Calculated properties

## (110) MgYPd$_{2}$ surface (P4/mmm), 9.5 Å thin film
r²SCAN+D3(BJ) results
D(E) averaged from about 0.2 eV below to about 0.2 eV above E$_{F}$: 0.385 states/eV per atom

## Cu$_{2}$CdSiS$_{2}$Se$_{2}$ (Fmm2)
HISS results
calculated largest energy gap near the Fermi level: 2.467 eV
calculated energy gap between occupied and unoccupied states: 2.467 eV

## Nb6PtAl (Pm-3), Ga substituting for Al, 1 in 4
GAM results
D(E) averaged from about 0.4 eV below to about 0.4 eV above E$_{F}$: 1.220 states/eV per atom

## (100) ScV$_{2}$ surface (I4/mmm), 7.9 Å thin film
MS1 results
remark: doubtful: it includes the strain energy of another functional's geometry
surface energy γ: 2.10 J/m^2

## NiAu$_{4}$Cu$_{3}$ (Pmmm), neutral Cu on the Ni site (Cu$_{\mathrm{Ni}}$), 32-site supercell, all Δμ = 0 relative to the elemental phases
DFT-LDA results
remark: doubtful: it includes the strain energy of another functional's geometry
ΔE$_{f}$: -0.40 eV

## Sr$_{2}$Zr$_{3}$O$_{8}$ (C2/m)
MACE-MPA-0 (machine-learned potential) results
volume: 15.9 A^3/atom

## MgTiPtPd (F-43m), neutral Pt vacancy, 32-atom cell, from the pure elements
DFT (PBEsol) results
ΔE$_{f}$: 2.45 eV

## (11$\bar{2}$0) Sc$_{4}$GaC$_{2}$Bi surface (P$\bar{6}$m2), 5.0 Å thin film
r²SCAN+D3(BJ) results
surface energy γ: 1.73 J/m^2

## Pt3TeSe3S2 (Cm)
vdW-DF-C09 results
D(E) averaged from about 0.4 eV below to about 0.4 eV above E$_{F}$: 0.225 states/eV per atom

## RbNbI$_{2}$Cl$_{4}$ (P$\bar{1}$)
hybrid DFT (HSE06) results
calculated band-gap energy: 1.94 eV

## Cd$_{3}$Hg$_{4}$ZnTe$_{8}$ (Pm), neutral Cd vacancy (V$_{\mathrm{Cd}}$) (site 3 of 3), 32 atoms per supercell
DFT (r2SCAN) results
average outward displacement of the defect's nearest neighbors: -0.259 Å
displacement d$_{max}$ of the most displaced host atom: 0.316 Å

## Nb$_{3}$In (Pm$\bar{3}$n), In-site Ta (Ta$_{\mathrm{In}}$), site fraction 1/8
HSE12 results
D(E) averaged from about 0.4 eV below to about 0.4 eV above E$_{F}$: 0.808 states/eV per atom

## (100) V$_{7}$Ru surface (I4/mmm), 10.5 Å thin film
vdW-DF2 results
remark: doubtful: it includes the strain energy of another functional's geometry
surface energy γ: 2.19 J/m^2

## LaCoIr (Imma)
DFT-LDA results
remark: doubtful: it includes the strain energy of another functional's geometry
formation energy from the elements: -0.39 eV per atom

## cadmium indium oxide (I4$_{1}$/amd), In-site Se (Se$_{\mathrm{In}}$), site fraction 1/8
DFT (r2SCAN) results
unit-cell parameter a: 6.547 Å
c-axis length: 9.269 Å
per-atom volume change ΔV/V$_{0}$: 2.036 %

## Pb$_{3}$SnS$_{4}$ (Pm), neutral S vacancy (V$_{\mathrm{S}}$) (site 3 of 4), 32-site supercell, all Δμ = 0 relative to the elemental phases
r²SCAN+rVV10 results
ΔE$_{f}$: 2.27 eV